First-principles data

Formula	Symmetry	System	Functional	Remark	Result
bixbyite indium sesquioxide	-	complex of magnesium on the indium site and molybdenum on the indium site (Mg_In–Mo_In), charge +1, spin 1/2, on the In site with 6 O at a mean 2.18 Å and the In site with 6 O at a mean 2.19 Å, about C1 symmetry, nucleus: Mo with 6 O at 1.81 to 2.20 Å, part of the defect and with the most spin	PBEsol on HSE06 geometries	not checked against measurements	quadrupole coupling eQVzz/h of ⁹⁵Mo -3.36 MHz
MoOF4 adsorbed on Mo(110) precovered with 10.7 CO per nm²	-	1.12 nm² cell	RPBE//rev-vdW-DF2	the same calculation in rev-vdW-DF2 missed its lab check on clean surfaces; a ligand has nearly left the adsorbed molecule	adsorption energy (negative if bound) 1.05 eV
the reaction cyclo[CH(O)CHCHCHCHCH]* → cyclo[CCHCHCH(O)CHCH]* + H* on Ir(100)	-	-	rev-vdW-DF2	not checked against measurements	reaction energy (each species adsorbed separately) -0.06 eV
NiCl2(10-14) with an extra NiCl2 formula unit	-	reaction Ni(NMe2)* + Cl* → NiCl(NMe2)(g) at the added Ni atom (originally bonded to 4 Cl), 1.44 nm² supercell	HSE06-D3(BJ)//r2SCAN+rVV10	not checked against measurements	desorption energy of the etch product 1.79 eV
OH⁻-mediated scission of the Ge-O bond in Ge(OH)3-OH, in water	-	explicit solvation by 3 further H2O, 1 mol dm⁻³ etchant, by an associative mechanism	r2SCAN-D4/SMD//B3LYP-D4	this method missed its lab check	Gibbs energy barrier at 25 °C (largest rise from the reactants or any minimum reached first) 38.2 kJ/mol; log10 of the Eyring rate per bond in s⁻¹ (25 °C, 1 mol/L of etchant) 6.1
germanium (Ge)	-	complex of a substitutional gallium impurity and a substitutional phosphorus impurity (Ga_Ge–P_Ge), experimental lattice constants, q = 0	DFT (r2SCAN)	such values missed their lab check; one k-point can split like atoms by about 0.3 eV	initial-state Ge 2p binding-energy shift from the perfect crystal (mean over 3 atoms 3.0 Å from the defect's centre) 0.41 eV; initial-state Ge 2p binding-energy shift from the perfect crystal (mean over 3 atoms 3.1 Å from the defect's centre) -0.32 eV; initial-state Ge 2p binding-energy shift from the perfect crystal (mean over 5 atoms 4.1 Å from the defect's centre) 0.07 eV; initial-state Ge 2p binding-energy shift from the perfect crystal (mean over 2 atoms 4.2 Å from the defect's centre) -0.08 eV; initial-state Ge 2p binding-energy shift from the perfect crystal (mean over 3 atoms 5.0 Å from the defect's centre) 0.08 eV
reaction Ni(EtCp)2(g) + 2/3 Si3H8(g) → NiSi2(s) + 2 cyclo[C(CHCH3)CHCHCHCH](g) + 11/3 H2(g)	-	-	r2SCAN+rVV10//rev-vdW-DF2	this method missed its lab check, putting depositions too far uphill	electronic reaction energy 0.51 eV; reaction free energy with each gas at 1 bar (200 °C) -2.16 eV; reaction free energy with each gas at 1 bar (300 °C) -2.63 eV; reaction free energy with each gas at 1 bar (400 °C) -3.10 eV
HfZrO4	Pc	Al on Zr's site next to F on O's site, polar orthorhombic phase, Hf and Zr in alternate (001) planes, charge -1, spin 1/2, on the O site with 1 Hf and 2 Zr at a mean 2.11 Å, about C1 symmetry, nucleus: Al with 5 O at 1.90 to 1.98 Å and 1 F at 1.93 Å, part of the defect, 3.95 Å from the atom with the most spin	r2SCAN on HSE06 geometries	the isotropic part lacks core polarization	isotropic ²⁷Al hyperfine coupling a -0.37 MHz; axial ²⁷Al hyperfine coupling b (A∥ = a + 2b) -0.26 MHz
FeCl2 (10-14)	-	reaction Fe* + en(g) → Fe(en)* (en = ethylenediamine) at a top Fe atom (originally bonded to 5 Cl), 1.50 nm² supercell	RPBE//r2SCAN+rVV10	not checked against measurements; its electronic state is in doubt	reaction energy of the ligand's uptake -0.73 eV
(0001)-oriented wurtzite Al0.67Sc0.33N between short-circuited titanium-terminated TiN(111) electrodes	-	8 cation planes thick, ordered alloy with zigzag chains of the rarer cation, rock-salt TiN strained to fit the film, single domain, with 1/3 O added for each outermost cation at its top interface, polarized toward the top interface, at the interface that the polarization points toward	r2SCAN+rVV10	not checked against measurements; the electrode is strained by up to 5.6%	greatest height of the film's O beyond its outermost cations 1.69 Å
a-In-Zn-O (cation ratio In:Zn = 2:1)	-	13 O atoms (those within 4 Å of the defect) at an O vacancy holding one H (charge -1; as H on metal; the missing O was bonded to 4 In; nearest metals In at 2.0 Å, In at 2.2 Å, In at 2.3 Å, In at 2.6 Å and Zn at 3.5 Å)	DFT (r2SCAN)	not checked against measurements; a learned potential made the glass; it may ionize in a larger cell; metals trap two of the electrons, and in HSE06 such forms are almost never as stable as charge +1; without the cell's charged background, about 0.2 eV higher per unit of positive charge	mean initial-state O 1s binding-energy shift (relative to the same atoms without the defect) -0.07 eV
insertion channel of the gas-phase SiF2 + SiH(CH3)3 reaction leading to CH3SiH(CH3)SiF2CH3	-	-	ωB97M-V//ωB97X-D3(BJ)	this method missed its lab check on activation energies	activation enthalpy at 298 K (from separated reactants, singlet path) 135.2 kJ/mol
Ta monomer on Rh(110)	-	-	transition-state theory on PBEsol	the same calculation in r2SCAN+rVV10 missed its lab check on barriers; the adatom is metastable, as it's lower once it enters or rearranges the surface	rate per path of hopping in the easiest direction (25 °C) 1.4e+06 s⁻¹; rate per path of hopping in the easiest direction (100 °C) 2.3e+07 s⁻¹; rate per path of hopping in the easiest direction (250 °C) 5.5e+08 s⁻¹; rate per path of hopping in the easiest direction (400 °C) 3.3e+09 s⁻¹
cubic Dy2O3	-	Ni atom occupying a Dy lattice site, 8a site, 6-fold coordinated by O, average neighbour distance 2.28 Å, with elemental reservoirs	hybrid DFT (HSE06)	a hybrid suits this metal reservoir poorly; the guest's 4f shell is frozen; not checked against measurements	formation energy with Fermi level in mid gap 6.67 eV; most stable charge with Fermi level in mid gap -1 e; formation energy with Fermi level at valence band top (charge +1) 6.82 eV; formation energy with Fermi level at valence band top (charge 0) 7.97 eV; formation energy with Fermi level at valence band top (charge -1) 9.40 eV; formation energy with Fermi level at valence band top (charge -2) 14.44 eV
polar orthorhombic (Pca21) Hf0.5Zr0.5O2 with Gd on 6.25% of the cation sites, Si on 3.12% of the cation sites and compensating vacancies on 1.56% of the O sites	-	stress-free, one quasi-random Zr15Hf14Gd2SiO63 cell, single domain, axis 1 the long one and 3 along the polarization as counted from fluorite	DFT (r2SCAN)	not checked against measurements	piezoelectric constant e33 -0.63 C/m²; piezoelectric constant e31 -1.01 C/m²; piezoelectric constant e32 -0.99 C/m²; piezoelectric constant e15 -0.01 C/m²; piezoelectric constant e24 0.77 C/m²
gaseous CrO2(OH)(OtBu)	-	name: (tert-butoxo)(hydroxo)dioxochromium	PBE0-D3(BJ)//ωB97X-D3(BJ)	not checked against measurements; the double hybrid and the other functionals disagree	vertical ionization energy 10.31 eV; vertical electron affinity 1.84 eV; adiabatic electron affinity 2.70 eV; anion vertical detachment energy 3.62 eV
rearranged amorphous InGaZnO4 with OH, then modified by adding 6.9 HCl per nm²	-	recoil ejection of ZnCl2 from the surface, whole ZnCl2 group kicked along the outward surface normal, 2 Zn–Cl bonds to the surface, group's Zn atom 2.13 Å below the topmost atom, 1.16 nm² cell, 0 K	PBEsol on r2SCAN geometries	not checked against measurements; a learned potential made the glass	frozen-atom removal energy (to take neutral ZnCl2 far away with every atom frozen) 3.12 eV
O diffusing inward at the Si-terminated hexagonal MoSi2(10-11) surface	-	1.4 O atoms/nm², from the lowest-energy site within 2.15 Å below the surface to the lowest-energy site at a depth of 2.15–4.3 Å	BEEF-vdW on rescaled rev-vdW-DF2 geometries	not checked against measurements; a host atom moved far off its site; not the effective barrier, as the route passes a lower minimum that would trap the atom	energy of the saddle point relative to the starting site (without zero-point energy) 1.32 eV
polar o-HfO2 with 6.25% of the cations replaced by Nd and 1.56% of the O sites left vacant as compensation	-	(001) film with εxx = εyy = 0% in the film plane, one Hf30Nd2O63 SQS supercell, homogeneous reversal via space group Pbcm, O atoms traversing the cation planes	DFT (r2SCAN)	the same calculation in r2SCAN+rVV10 missed its lab check; real films switch at far lower fields	intrinsic coercive field from the path's steepest slope (forward) 18.8 MV/cm; intrinsic coercive field from the path's steepest slope (backward) 18.6 MV/cm
osmium monosilicide (OsSi)	Pm-3m	freestanding (110) thin film (t = 1.25 nm), thickness of 6 atomic planes	PBEsol on rescaled r2SCAN geometries	-	density of states at the Fermi level 0.391 states/(eV atom)
single Ag adatom at an A step (with a square microfacet) of Zn(0001)	-	-	RPBE	-	energy at the step's foot relative to the terrace -0.729 eV
aluminum replacing zirconium paired with a vacancy of oxygen at the 180-degree domain wall on (010) in polar orthorhombic (Pca21) ZrO2	-	opposite sign of tetragonal distortion in the two domains, no polar-layer offset, local Pbca structure, defect of charge +1 at fractional coordinates (0, 0, 0) and (-0.25, -0.25, -0.25) of the paraelectric parent, 3-coordinated oxygen site, wall area 54 Å² per defect, oxygen crosses the cation plane as the wall moves	HSE06 on r2SCAN+rVV10 geometries	not checked against measurements; the defect partly reverses its neighbours; the defect changes its form as the wall passes; a layer can be half reversed, so the wall's places are only nominal; a lower form, in which an atom hops or much of the host moves, isn't counted; uncorrected for its images' field, which can attract the wall	barrier for the wall to step through the defect (easier direction) 0.460 eV; barrier for the wall to step through the defect (harder direction) 0.575 eV; highest overall climb for the wall to pass the defect (easier direction) 1.130 eV; highest overall climb for the wall to pass the defect (harder direction) 1.489 eV
a-In–Ga–Zn–O with cation ratio In:Ga:Zn = 1:3:2	-	H atom (neighbours Zn at 1.57 Å (which has 3 O), Ga at 1.94 Å (3 O); nearest O at 2.48 and 2.77 Å) at an O vacancy holding one H (charge -1; as H on metal; the missing O was bonded to 2 Ga and 1 Zn; nearest metals Ga at 1.5 Å, Ga at 1.6 Å, Zn at 2.0 Å, Ga at 3.5 Å and Zn at 3.5 Å)	HSE06 on r2SCAN geometries	such values missed their lab check, which had only other elements; a learned potential made the glass; metals trap two of the electrons, and in HSE06 such forms are almost never as stable as charge +1	quadrupole coupling C_Q of ²H 0.068 MHz; field-gradient asymmetry η 0.27
clean TiN(100)	-	surface Ti atom (bonded to 5 N, and to Cl of the adsorbate; 0.1 Å below the adsorbate-free surface's top heavy atom; one of 3 alike) beside the adsorbed product of the step ZrCl4 → ZrCl3* + Cl*, θ = 0.86 nm⁻²	PBEsol ΔSCF on r2SCAN+rVV10 geometries	its lab check passed, but had no case like this; its calibration, in a metal, may not carry over; the product may have lower forms	core-level Ti 2p3/2 binding energy (from the Fermi level, calibrated to one measured line) 454.81 eV